Simulation summary

crystal  space group  method  VRH shear modulus G [GPa]  polycrystalline Young's modulus (Hill) [GPa]  elastic constant C$_{11}$ [GPa]  elastic constant C$_{12}$ [GPa]  elastic constant C$_{13}$ [GPa]  elastic constant C$_{33}$ [GPa]
ordered In$_{0.25}$Ga$_{0.75}$Sb  P$\bar{4}$m2, #115  DFT (LDA)  27.97  71.33  93.51  25.51  39.63  79.35